Relaxed structures from a DFT study of one HF molecule in amorphous As2Se3

They can include metastable forms, forms that only their symmetry keeps from distorting, and reference structures, such as a clean host or a free molecule. Many lattices were held, and may come from another functional. Learned potentials proposed many of the starting structures, and made any amorphous part.

A cell of the film with one added HF (42 As, 1 F, 1 H and 63 Se atoms), relaxed in r2SCAN+rVV10:
107
Lattice="14.4986 0.0658 0.3982 0.066 14.5726 -0.5141 0.3982 -0.5143 14.3585" pbc="T T T"
F 0.909 8.733 -0.222
Se 4.454 5.574 0.194
As 11.826 3.479 0.434
Se 8.549 13.61 0.546
As 0.981 13.888 0.524
Se 7.731 3.255 0.568
H 0.964 8.72 0.737
Se 12.439 7.007 0.88
As 8.815 8.578 1.314
Se 3.257 14.077 1.29
As 14.517 5.893 1.383
Se 0.318 11.681 1.369
Se 10.981 1.55 1.609
Se 2.665 3.326 1.557
Se 10.116 10.506 1.789
Se 13.763 3.618 1.856
Se 3.896 10.293 1.935
As 4.905 4.141 2.043
As 7.032 12.872 2.256
As 8.931 2.386 2.534
As 3.538 7.998 2.732
As 9.753 4.744 2.859
Se 6.86 8.474 2.862
Se 1.164 8.507 2.953
Se 11.555 13.191 3.143
Se 5.934 0.431 3.206
Se 14.601 6.496 3.734
As 5.463 10.447 3.736
Se 10.242 7.835 3.773
As 13.838 12.625 3.795
As 2.214 -0.069 3.948
As 2.162 3.695 3.923
Se 7.615 5.188 3.865
Se 4.059 5.171 4.165
Se 8.242 13.072 4.343
As 8.159 7.454 4.711
Se 3.627 12.989 4.711
Se 11.201 4.484 4.764
Se 13.134 10.568 4.831
Se 3.356 1.805 4.938
As 10.922 11.611 4.895
Se 4.345 8.691 4.954
Se 13.617 1.666 5.101
As 11.2 2.123 5.221
As 1.711 11.747 5.513
As 6.528 0.122 5.619
Se 7.671 2.231 5.759
Se 7.621 10.396 6.475
Se 11.116 13.331 6.611
As 2.001 4.448 6.975
Se 2.431 6.791 6.969
Se 0.739 13.437 6.995
As 5.996 11.967 7.208
As 13.791 2.195 7.444
Se 10.997 6.808 7.365
Se 2.893 10.735 7.357
Se 14.103 4.604 7.454
Se 11.399 2.373 7.665
Se 8.091 4.864 7.783
Se 14.109 8.799 7.773
Se 7.564 13.73 7.923
Se 10.744 10.078 8.035
As 8.094 2.47 8.133
Se 3.793 -0.057 8.332
As 12.175 12.025 8.325
As 7.805 8.947 8.452
As 2.363 12.775 8.667
As 0.873 7.234 8.763
Se 5.407 8.689 8.845
As 10.111 5.304 9.019
As 12.065 8.294 8.966
Se 5.925 2.494 9.166
Se 2.671 4.077 9.298
As 5.534 10.971 9.537
As 5.729 0.17 9.796
Se 2.223 8.691 10.135
Se 7.837 10.665 10.138
Se 11.218 13.338 10.11
As 0.738 3.112 10.261
Se 9.213 6.971 10.588
Se 14.11 11.059 10.574
Se 1.567 0.893 10.896
Se 4.864 5.8 10.946
As 13.327 13.249 11.335
Se 8.786 3.715 11.591
As 2.896 6.966 11.743
As 4.063 13.59 11.678
Se 12.176 5.18 11.761
As 6.204 7.478 12.084
Se 8.259 0.239 12.178
Se 1.311 3.905 12.471
As 9.909 5.661 12.494
Se 11.978 8.805 12.611
Se 1.954 12.724 12.628
Se 5.892 12.465 12.799
As 13.419 6.891 12.929
As 13.908 10.308 12.878
Se 4.586 1.187 13.018
Se 13.033 1.544 12.976
Se 4.218 8.563 12.962
As 0.889 1.585 13.13
As 9.56 2.038 13.126
Se 12.816 12.366 13.542
As 6.615 0.099 13.986
Se 6.914 6.135 14.023
Se 7.879 9.452 14.05
As 9.763 10.95 14.022

A cell of the film with one added HF (42 As, 1 F, 1 H and 63 Se atoms), relaxed in r2SCAN+rVV10:
107
Lattice="14.4986 0.0658 0.3982 0.066 14.5726 -0.5141 0.3982 -0.5143 14.3585" pbc="T T T"
Se 4.479 5.523 0.181
As 11.835 3.517 0.427
Se 8.501 13.663 0.525
As 0.995 13.94 0.542
Se 7.737 3.245 0.562
Se 12.457 7.059 0.918
As 0.06 5.904 0.968
Se 3.283 14.128 1.278
As 8.804 8.621 1.377
Se 0.35 11.741 1.417
Se 11.01 1.591 1.623
Se 2.72 3.294 1.553
Se 13.837 3.654 1.757
Se 3.961 10.338 1.808
Se 10.046 10.585 1.868
As 4.958 4.128 2.055
As 6.997 12.944 2.253
As 8.956 2.428 2.536
As 3.456 8.089 2.627
Se 1.103 8.594 2.739
As 9.741 4.808 2.813
Se 6.819 8.458 2.88
Se 5.96 0.522 3.237
Se 0.17 6.505 3.305
Se 11.544 13.242 3.272
As 5.456 10.49 3.676
Se 10.192 7.889 3.823
As 13.842 12.658 3.849
As 2.184 3.712 3.895
Se 7.618 5.182 3.888
As 2.244 -0.118 3.956
Se 4.098 5.166 4.136
Se 8.237 13.07 4.329
Se 11.244 4.581 4.676
As 8.107 7.456 4.741
Se 3.744 12.959 4.654
Se 13.158 10.567 4.827
Se 13.68 1.745 4.856
Se 4.215 8.806 4.877
Se 3.286 1.794 4.988
As 10.966 11.634 5.022
As 11.274 2.21 5.088
As 1.875 11.589 5.401
As 6.566 0.147 5.639
Se 7.776 2.215 5.785
Se 7.66 10.383 6.483
Se 11.206 13.364 6.727
Se 0.75 13.237 6.796
As 2.138 4.448 6.967
Se 2.495 6.807 6.955
As 13.929 2.121 7.223
As 6.023 11.944 7.203
Se 2.985 10.689 7.345
Se 14.244 4.535 7.386
Se 11.045 6.791 7.418
Se 11.556 2.405 7.517
Se 8.154 4.837 7.789
Se 14.142 8.809 7.762
Se 7.568 13.722 7.93
Se 10.797 10.056 7.981
As 8.157 2.444 8.162
Se 3.779 -0.074 8.271
As 7.845 8.94 8.467
As 12.088 12.032 8.526
As 2.332 12.742 8.561
As 0.905 7.224 8.718
Se 5.451 8.671 8.851
As 12.118 8.31 8.982
Se 5.946 2.477 9.121
As 10.133 5.304 9.074
Se 2.746 4.07 9.312
As 5.561 10.958 9.533
F 13.314 0.427 9.672
As 5.699 0.162 9.763
Se 2.238 8.682 10.105
Se 7.865 10.665 10.146
H 14.113 0.514 10.204
As 0.756 3.202 10.232
Se 10.907 12.913 10.444
Se 9.191 6.963 10.634
Se 1.477 0.915 10.835
Se 14.069 10.972 10.754
Se 4.891 5.81 10.978
As 13.102 13.106 11.479
Se 8.751 3.704 11.605
As 3.98 13.567 11.636
As 2.862 6.921 11.675
Se 12.145 5.166 11.804
Se 8.166 0.245 12.168
As 6.141 7.532 12.159
Se 1.32 3.921 12.461
As 9.865 5.637 12.538
Se 1.885 12.745 12.633
Se 11.83 8.789 12.693
Se 5.824 12.478 12.769
Se 4.492 1.183 12.944
As 13.335 6.919 12.946
Se 13.002 1.562 12.976
Se 4.073 8.514 13.021
As 13.81 10.203 13.037
As 0.849 1.611 13.116
As 9.531 2 13.11
Se 12.81 12.287 13.742
As 6.512 0.122 13.959
Se 6.903 6.172 14.045
Se 7.84 9.492 14.108
As 9.73 10.979 14.065

A cell of the film with one added HF (42 As, 1 F, 1 H and 63 Se atoms), relaxed in r2SCAN+rVV10:
107
Lattice="14.4986 0.0658 0.3982 0.066 14.5726 -0.5141 0.3982 -0.5143 14.3585" pbc="T T T"
Se 4.307 5.498 0.294
Se 7.788 3.289 0.516
As 12.1 3.431 0.509
As 0.969 13.799 0.537
Se 8.842 13.457 0.72
As 0.065 5.942 1.032
Se 12.462 7.117 0.971
Se 0.367 11.493 1.181
As 8.854 8.457 1.347
Se 3.164 13.964 1.481
Se 2.624 3.26 1.574
Se 11.007 1.674 1.821
Se 10.301 10.271 1.811
As 4.891 4.009 2.049
Se 4.003 10.334 1.954
Se 13.806 3.818 2.136
As 7.288 12.74 2.426
As 8.882 2.499 2.554
As 3.585 8.067 2.785
As 9.722 4.836 2.892
Se 1.253 8.622 2.91
Se 6.913 8.554 2.928
Se 11.661 13.029 2.99
Se 5.913 0.182 3.252
Se 0.221 6.555 3.353
As 13.908 12.37 3.633
Se 7.56 5.279 3.849
As 5.512 10.501 3.813
As 2.166 3.654 3.937
Se 10.282 7.784 3.901
As 2.038 -0.057 4.062
Se 4.096 5.078 4.153
Se 8.424 13.244 4.501
Se 13.105 10.297 4.577
Se 13.449 1.644 4.837
As 8.156 7.494 4.78
As 11.017 11.529 4.817
Se 3.355 1.757 4.944
Se 11.054 4.489 4.856
Se 4.385 8.768 5.027
Se 3.252 12.953 4.964
As 11.079 2.102 5.139
As 6.499 0.106 5.663
Se 7.436 2.324 5.728
As 1.359 11.969 6.05
Se 7.613 10.504 6.536
Se 11.508 13.271 6.46
As 1.957 4.377 6.875
Se 2.465 6.722 6.886
As 13.765 2.05 7.211
As 6.024 12.094 7.316
Se 14.041 4.506 7.35
Se 10.938 6.763 7.408
Se 11.406 2.26 7.581
Se 14.074 8.726 7.579
Se 2.858 10.878 7.591
Se 0.744 13.691 7.72
Se 8.028 4.949 7.77
Se 10.748 10.062 7.936
Se 7.63 13.82 8.035
As 8.026 2.554 8.061
As 12.321 11.884 8.236
As 7.771 8.994 8.469
Se 3.872 0.012 8.593
As 0.836 7.19 8.578
As 12.075 8.291 8.886
Se 5.372 8.797 8.899
As 9.998 5.329 9.098
As 2.581 12.863 9.071
Se 2.332 3.715 9.157
Se 5.955 2.597 9.265
As 5.597 11.064 9.636
As 5.86 0.286 9.967
Se 2.09 8.566 10.109
Se 11.381 13.168 10.051
Se 7.893 10.672 10.193
Se 13.344 2.21 10.385
As 14.64 4.292 10.431
Se 14.425 10.991 10.516
Se 9.076 7.017 10.634
Se 4.687 5.738 10.937
As 13.516 13.133 11.193
F 3.488 2.064 11.329
Se 8.684 3.703 11.639
As 2.581 6.693 11.606
As 0.398 1.368 11.68
H 2.975 2.755 11.749
Se 11.952 5.169 11.936
As 4.414 13.743 12.026
As 5.785 7.486 12.225
Se 8.59 0.16 12.306
Se 0.992 3.667 12.327
Se 12.089 8.825 12.507
As 9.659 5.713 12.577
Se 2.191 12.895 12.664
As 14.113 10.158 12.776
As 13.341 6.831 12.985
As 9.725 2.11 13.127
Se 6.128 12.419 13.092
Se 3.641 8.208 13.162
Se 13.104 12.254 13.417
Se 5.067 1.204 13.582
Se 13.391 0.894 13.847
Se 8.131 9.312 13.96
Se 6.692 6.196 14.067
As 9.999 10.83 14.089
As 7.079 -0.007 14.255

A cell of the film with one added HF (42 As, 1 F, 1 H and 63 Se atoms), relaxed in r2SCAN+rVV10:
107
Lattice="14.4986 0.0658 0.3982 0.066 14.5726 -0.5141 0.3982 -0.5143 14.3585" pbc="T T T"
H 0.774 2.4 0.386
As 12.174 3.407 0.433
Se 4.561 5.535 0.378
Se 7.868 3.387 0.468
Se 8.6 13.668 0.463
As 1.012 13.798 0.504
As 0.206 5.885 0.99
Se 12.556 6.972 0.992
As 8.787 8.643 1.309
Se 0.39 11.57 1.338
Se 3.273 14.056 1.316
Se 3.174 3.21 1.654
Se 11.065 1.689 1.77
Se 4.054 10.327 1.765
Se 10.138 10.538 1.783
Se 14.013 3.679 1.996
As 5.317 4.22 2.222
As 7.12 12.952 2.222
As 8.971 2.591 2.496
As 3.486 8.172 2.741
As 9.86 4.922 2.824
Se 1.135 8.648 2.772
Se 6.875 8.531 2.949
Se 11.641 13.17 3.124
Se 5.974 0.489 3.166
Se 0.35 6.494 3.313
As 2.326 14.404 3.484
As 5.51 10.587 3.671
Se 10.357 7.973 3.816
As 13.911 12.554 3.753
As 2.441 3.673 3.915
Se 7.777 5.33 3.959
Se 4.354 5.094 4.312
Se 8.339 13.187 4.297
Se 11.336 4.564 4.685
Se 3.762 12.924 4.736
Se 13.687 1.632 4.758
As 8.289 7.608 4.771
Se 13.165 10.512 4.795
As 10.984 11.603 4.882
As 11.327 2.175 5.041
Se 4.211 9.009 4.965
Se 3.368 1.702 5.059
As 6.566 0.188 5.57
As 1.909 11.575 5.558
Se 7.705 2.299 5.73
Se 7.681 10.517 6.442
Se 11.214 13.324 6.603
Se 0.76 13.373 6.784
Se 2.685 6.67 7.006
As 2.356 4.281 7.083
As 14.004 1.994 7.154
As 6.022 12.02 7.235
Se 14.451 4.415 7.257
Se 11.12 6.704 7.412
Se 11.655 2.379 7.473
Se 14.217 8.702 7.564
Se 2.919 10.851 7.624
Se 8.148 4.921 7.755
Se 10.843 10.012 7.935
Se 7.542 13.812 7.928
As 8.102 2.537 8.103
As 12.234 11.97 8.294
Se 3.729 0.087 8.377
As 7.877 8.987 8.367
As 0.943 7.148 8.582
As 2.239 12.978 8.67
Se 5.491 8.706 8.77
As 12.218 8.278 8.883
Se 5.911 2.58 9.116
As 10.094 5.336 9.115
Se 2.442 3.763 9.453
As 5.626 10.964 9.543
As 5.702 0.272 9.802
Se 2.119 8.554 10.15
Se 7.946 10.665 10.09
Se 11.245 13.13 10.169
Se 13.493 2.117 10.271
As 14.633 4.273 10.398
Se 14.234 10.872 10.527
Se 9.174 7.088 10.565
Se 4.716 5.759 11.031
As 13.396 13.028 11.285
Se 8.559 3.839 11.61
As 2.585 6.676 11.645
As 0.467 1.397 11.7
As 4.088 13.524 11.677
Se 11.899 5.061 11.973
Se 8.323 0.328 12.081
As 5.739 7.608 12.233
Se 0.846 3.705 12.334
As 9.641 5.792 12.549
Se 12 8.699 12.62
Se 2.053 12.605 12.632
As 14.018 10.047 12.81
Se 6.002 12.502 12.766
Se 4.573 1.148 12.982
As 9.626 2.16 12.97
As 13.321 6.721 12.979
Se 3.594 8.201 13.236
Se 13.025 12.135 13.503
Se 13.207 0.87 13.631
As 6.666 0.173 13.875
Se 6.804 6.388 14.033
Se 7.983 9.463 13.966
As 9.844 10.997 14.002
F 1.703 1.304 14.174

A cell of the film (42 As and 63 Se atoms), relaxed in r2SCAN+rVV10:
105
Lattice="14.4986 0.0658 0.3982 0.066 14.5726 -0.5141 0.3982 -0.5143 14.3585" pbc="T T T"
Se 4.362 5.429 0.227
As 12.384 3.276 0.4
Se 8.002 3.347 0.521
Se 8.489 13.639 0.505
As 1.236 13.795 0.532
Se 12.382 7.129 1.009
Se 0.409 11.635 1.331
Se 3.517 13.94 1.313
As 8.707 8.554 1.395
Se 2.653 3.198 1.548
As 14.486 6.044 1.519
Se 11.173 1.535 1.616
Se 4.019 10.304 1.823
Se 9.99 10.488 1.906
As 4.936 3.952 2.004
Se 13.75 3.87 2.273
As 6.989 13.018 2.276
As 9.148 2.441 2.484
As 3.394 8.152 2.777
Se 1.075 8.742 2.841
As 9.959 4.78 2.928
Se 6.763 8.365 2.979
Se 11.558 13.147 3.078
Se 6.061 0.642 3.245
Se 0.146 6.656 3.421
As 2.4 14.317 3.41
As 5.514 10.489 3.705
As 13.855 12.642 3.711
Se 7.73 5.151 3.765
As 2.174 3.658 3.877
Se 10.234 7.882 3.896
Se 4.164 5.008 4.096
Se 8.243 13.105 4.349
Se 3.852 12.923 4.735
As 8.163 7.371 4.776
Se 13.179 10.604 4.816
Se 13.687 1.609 4.943
As 10.953 11.611 4.88
Se 3.216 1.714 4.99
Se 11.169 4.433 4.985
Se 4.164 8.957 5.007
As 11.297 2.051 5.274
As 1.995 11.543 5.517
As 6.59 0.215 5.651
Se 7.796 2.276 5.813
Se 7.684 10.432 6.493
Se 11.098 13.349 6.591
Se 0.761 13.37 6.624
Se 2.674 6.623 6.999
As 2.324 4.245 7.144
As 6.019 11.95 7.248
As 14.023 1.96 7.318
Se 14.412 4.384 7.446
Se 11.074 6.774 7.481
Se 14.224 8.705 7.568
Se 11.663 2.305 7.688
Se 2.889 10.896 7.66
Se 8.137 4.922 7.829
Se 7.506 13.776 7.941
Se 10.863 10.063 7.969
As 8.139 2.537 8.19
Se 3.689 0.136 8.325
As 12.217 12.062 8.272
As 7.865 8.95 8.449
As 0.964 7.17 8.595
As 2.151 13.056 8.587
Se 5.473 8.681 8.838
As 12.237 8.336 8.922
Se 5.914 2.561 9.128
As 10.094 5.357 9.171
Se 2.528 3.805 9.526
As 5.607 10.951 9.571
As 5.644 0.249 9.777
Se 2.178 8.602 10.106
Se 7.92 10.651 10.148
Se 11.246 13.251 10.136
Se 14.151 10.913 10.515
Se 13.682 2.089 10.56
As 14.744 4.296 10.582
Se 9.13 7.036 10.675
Se 4.757 5.75 10.975
As 13.4 13.109 11.268
Se 8.629 3.737 11.641
As 2.674 6.758 11.624
As 3.992 13.476 11.586
As 0.872 1.499 11.837
Se 11.94 5.11 11.991
Se 8.186 0.288 12.108
As 5.892 7.496 12.231
Se 1.066 3.809 12.506
As 9.656 5.695 12.617
Se 11.876 8.768 12.617
Se 2.038 12.507 12.635
Se 5.907 12.523 12.729
As 13.874 10.133 12.807
Se 4.381 1.12 12.917
As 9.64 2.014 12.999
As 13.258 6.837 13.027
Se 3.769 8.297 13.135
Se 12.884 12.233 13.46
As 6.509 0.199 13.869
Se 13.992 0.8 14.016
Se 6.74 6.162 14.082
Se 7.859 9.407 14.079
As 9.72 10.935 14.111

A cell of the film with one added HF (42 As, 1 F, 1 H and 63 Se atoms), relaxed in r2SCAN+rVV10:
107
Lattice="14.1079 -0.1771 -0.0477 -0.1862 14.6482 0.2747 -0.0532 0.2652 14.6009" pbc="T T T"
As 3.076 11.674 0.428
Se 4.708 9.907 0.682
As 9.678 6.172 0.833
As 10.662 12.562 0.804
Se 0.145 6.173 0.957
Se 2.381 6.943 1.061
Se 2.584 0.437 1.433
Se 8.531 0.617 1.375
As 4.643 1.751 1.43
As 12.377 0.721 1.522
Se 12.386 11.166 1.732
Se 6.334 6.365 1.949
Se 10.417 8.173 1.925
Se 8.754 11.497 2.001
As 0.158 12.91 2.03
Se 3.869 3.965 2.067
Se 5.491 13.28 2.151
Se 1.682 11.034 2.312
Se 13.553 2.447 2.729
As 10.354 1.485 2.794
As 6.985 8.424 3.037
As 7.712 13.552 3.155
As 12.038 7.422 3.596
As 7.623 5.145 3.655
Se 11.115 5.206 3.732
Se 4.809 9.411 3.768
As 1.06 1.244 3.951
As 4.144 13.441 4.16
Se -0.087 13.658 4.333
Se 4.262 1.227 4.389
Se 3.151 6.752 4.569
F 8.026 10.522 4.749
Se 10.243 14.379 4.663
As 1.858 4.734 5.019
Se 7.588 7.158 4.99
As 6.582 1.733 5.075
Se 6.106 4.112 5.237
Se 13.902 10.295 5.212
Se 10.944 8.66 5.378
H 8.239 10.555 5.694
As 12.218 4.452 5.769
Se 5.829 12.874 5.776
Se 0.033 6.09 5.935
As 2.103 10.631 6.002
Se 9.481 2.663 6.061
Se 5.188 9.311 6.061
Se 0.155 1.816 6.156
As 12.997 8.641 6.679
As 10.925 0.885 6.762
As 3.798 7.436 6.799
Se 3.052 4.1 6.981
Se 10.98 5.741 7.405
As 4.586 14.167 7.426
Se 6.367 1.341 7.465
As 2.16 1.882 7.468
As 10.983 11.573 7.501
Se 1.714 12.483 7.547
Se 2.032 8.909 7.671
Se 8.613 10.912 7.754
As 9.697 3.856 8.211
Se 9.127 14.242 8.315
Se 6.544 8.278 8.647
Se 12.132 9.821 8.632
As 8.938 8.714 8.732
As 13.706 4.052 8.917
Se 11.329 2.348 9.059
Se 5.13 12.706 9.28
Se 1.05 6.224 9.444
Se 12.765 14.084 9.45
As 2.871 11.816 9.55
Se 1.135 2.398 9.562
As 10.673 12.855 9.568
Se 6.152 4.377 10.298
Se 3.866 7.28 10.396
Se 9.346 6.015 10.635
Se 1.995 13.812 10.652
Se 6.56 0.832 10.799
Se 8.961 9.688 10.944
As 6.113 8.027 10.979
As 8.611 2.101 11.128
Se 12.786 4.328 11.127
As -0.184 12.842 11.058
As 4.081 5.074 11.382
As 7.628 13.497 11.584
As 0.626 5.893 11.759
Se 5.431 10.208 11.759
Se 9.716 0.153 12.022
Se 13.789 7.905 11.982
As 7.52 5.316 12.076
As 10.099 7.846 12.096
As 13.157 1.279 12.302
Se 1.137 2.474 13.03
Se 8.352 3.343 13.199
As 3.76 9.138 13.219
Se 1.913 10.705 13.24
Se 13.376 13.599 13.217
Se 9.981 11.546 13.433
Se 4.994 5.782 13.524
As 2.561 0.634 13.56
Se 4.524 2.021 13.553
Se 6.55 13.225 13.748
Se 8.406 7.795 13.819
Se 11.536 5.845 14.049
Se 11.724 2.087 14.102
As 12.909 7.847 14.214
As 7.683 11.196 14.321
As 2.923 5.097 14.628

A cell of the film with one added HF (42 As, 1 F, 1 H and 63 Se atoms), relaxed in r2SCAN+rVV10:
107
Lattice="14.1079 -0.1771 -0.0477 -0.1862 14.6482 0.2747 -0.0532 0.2652 14.6009" pbc="T T T"
As 3.063 11.674 0.434
As 9.649 6.181 0.802
Se 4.722 9.946 0.754
Se 0.134 6.229 0.915
As 10.644 12.521 0.922
Se 2.363 7.019 1.017
Se 8.648 0.563 1.229
Se 2.519 0.447 1.428
As 12.435 0.706 1.497
As 4.544 1.823 1.48
H 7.566 2.395 1.558
F 7.146 3.254 1.692
Se 12.388 11.102 1.749
Se 10.403 8.175 1.901
Se 6.447 6.374 2.02
Se 3.729 4.024 2.096
As 0.139 12.871 2.054
Se 5.449 13.384 2.135
Se 8.678 11.56 2.165
Se 1.673 11.002 2.311
Se 13.566 2.432 2.746
As 10.418 1.469 2.751
As 7.011 8.414 3.167
As 7.66 13.68 3.163
As 12.049 7.432 3.55
Se 11.156 5.201 3.689
As 7.693 5.166 3.771
Se 4.817 9.426 3.812
As 1.056 1.203 3.962
As 4.106 13.481 4.149
Se 4.232 1.259 4.429
Se -0.109 13.625 4.356
Se 3.193 6.727 4.601
Se 10.234 14.379 4.626
As 1.893 4.711 5.045
As 6.568 1.722 5.081
Se 7.509 7.15 5.152
Se 13.895 10.262 5.181
Se 6.122 4.098 5.278
Se 10.922 8.65 5.32
As 12.244 4.45 5.732
Se 5.815 12.857 5.723
Se 0.057 6.085 5.908
As 2.086 10.603 5.999
Se 9.486 2.649 6.053
Se 5.164 9.347 6.112
Se 0.165 1.807 6.165
As 12.966 8.615 6.638
As 10.928 0.887 6.801
As 3.806 7.434 6.832
Se 3.048 4.089 7.037
Se 11.01 5.738 7.372
As 10.985 11.556 7.418
As 4.59 14.112 7.422
Se 6.367 1.288 7.468
As 2.172 1.854 7.476
Se 8.638 10.852 7.539
Se 1.685 12.449 7.548
Se 1.999 8.877 7.666
As 9.709 3.876 8.18
Se 9.109 14.219 8.289
Se 12.121 9.808 8.579
Se 6.536 8.371 8.676
As 8.943 8.77 8.691
As 13.769 4.04 8.916
Se 11.334 2.346 9.03
Se 5.121 12.614 9.245
Se 12.739 14.035 9.433
Se 1.131 6.177 9.472
As 2.848 11.772 9.539
As 10.643 12.792 9.509
Se 1.148 2.352 9.575
Se 6.133 4.403 10.305
Se 3.907 7.362 10.481
Se 9.347 6.075 10.597
Se 1.984 13.776 10.641
Se 6.484 0.752 10.807
Se 8.995 9.761 10.914
As 8.573 2.007 10.972
As 6.186 8.056 11.01
Se 12.786 4.327 11.098
As -0.199 12.818 11.055
As 4.106 5.139 11.44
As 7.573 13.435 11.605
As 0.603 5.904 11.774
Se 9.693 0.099 11.931
Se 13.752 7.916 11.925
Se 5.56 10.224 11.874
As 7.571 5.287 12.048
As 10.081 7.9 12.075
As 13.169 1.269 12.284
Se 1.14 2.485 13.01
Se 8.479 3.28 13.025
Se 1.975 10.678 13.22
Se 13.392 13.596 13.211
As 3.845 9.135 13.272
As 2.578 0.662 13.556
Se 4.501 2.103 13.597
Se 5.052 5.79 13.586
Se 9.929 11.527 13.559
Se 8.386 7.828 13.803
Se 6.531 13.232 13.8
Se 11.519 5.856 14.022
Se 11.738 2.065 14.091
As 12.87 7.871 14.158
As 7.618 11.198 14.439
As 2.917 5.16 14.611

A cell of the film with one added HF (42 As, 1 F, 1 H and 63 Se atoms), relaxed in r2SCAN+rVV10:
107
Lattice="14.1079 -0.1771 -0.0477 -0.1862 14.6482 0.2747 -0.0532 0.2652 14.6009" pbc="T T T"
As 3.016 11.697 0.353
As 9.685 6.171 0.81
Se 4.716 10.043 0.83
As 10.426 12.575 0.88
Se 0.226 6.097 0.957
Se 2.441 6.933 1.028
Se 8.402 0.678 1.302
Se 2.466 0.505 1.396
As 12.278 0.744 1.428
As 4.597 1.706 1.475
Se 12.265 11.191 1.712
Se 10.418 8.176 1.895
Se 6.384 6.402 2.022
As 0.062 12.942 1.993
Se 3.948 3.969 2.1
Se 1.565 11.031 2.187
Se 8.579 11.565 2.161
Se 5.377 13.321 2.188
As 10.261 1.565 2.671
Se 13.444 2.415 2.733
As 7.035 8.408 3.19
As 7.631 13.706 3.205
As 12.047 7.412 3.549
As 7.623 5.111 3.729
Se 11.1 5.204 3.695
As 0.964 1.207 3.927
Se 4.859 9.429 3.877
As 4.041 13.433 4.18
Se -0.165 13.614 4.311
Se 4.167 1.218 4.434
Se 10.167 14.451 4.519
Se 3.19 6.745 4.598
As 1.867 4.728 4.975
As 6.505 1.687 5.082
Se 7.539 7.079 5.133
Se 13.941 10.24 5.147
Se 6.066 4.072 5.262
Se 10.943 8.668 5.304
As 12.219 4.439 5.716
Se 5.736 12.828 5.78
Se 0.03 6.084 5.861
As 2.117 10.576 5.997
Se 0.102 1.792 6.144
Se 9.462 2.637 6.057
Se 5.209 9.28 6.171
As 12.983 8.621 6.623
As 10.911 0.89 6.829
As 3.794 7.396 6.852
Se 2.98 4.089 6.988
As 2.143 1.832 7.399
Se 11.001 5.733 7.364
As 10.993 11.578 7.429
Se 6.338 1.299 7.473
Se 8.663 10.825 7.547
Se 1.7 12.418 7.546
As 4.548 14.128 7.463
Se 1.999 8.854 7.667
As 9.707 3.868 8.174
Se 9.093 14.221 8.325
Se 12.155 9.826 8.56
Se 6.595 8.349 8.713
As 9.011 8.731 8.663
As 13.883 4.05 8.9
Se 11.366 2.333 8.965
Se 5.115 12.678 9.311
Se 12.746 14.034 9.424
Se 1.211 2.321 9.547
Se 1.245 6.144 9.531
As 10.645 12.802 9.526
As 2.858 11.766 9.555
Se 6.173 4.457 10.288
Se 9.421 6.022 10.626
Se 3.989 7.465 10.57
Se 1.976 13.753 10.652
Se 6.556 0.848 10.802
Se 9.122 9.713 10.883
Se 12.808 4.33 11.042
As 13.887 12.644 11.031
As 8.633 2.071 11.127
As 6.303 8.088 11.053
As 4.16 5.189 11.438
As 7.572 13.49 11.64
As 0.629 5.849 11.819
Se 5.733 10.279 11.938
Se 13.821 7.862 11.996
Se 9.671 0.117 12.087
As 7.591 5.337 12.06
As 10.175 7.857 12.084
As 13.206 1.324 12.215
Se 1.178 2.536 12.951
Se 2.088 10.565 13.147
Se 8.363 3.341 13.175
Se 13.381 13.673 13.195
As 4.009 9.137 13.338
F 12.932 10.624 13.338
As 2.562 0.681 13.529
Se 9.771 11.55 13.523
Se 4.552 2.033 13.597
Se 5.124 5.763 13.594
Se 8.456 7.826 13.792
Se 6.407 13.25 13.777
Se 11.754 2.143 13.993
Se 11.563 5.787 14.075
As 12.959 7.766 14.241
H 12.737 10.865 14.25
As 7.441 11.183 14.385
As 3.03 5.076 14.643
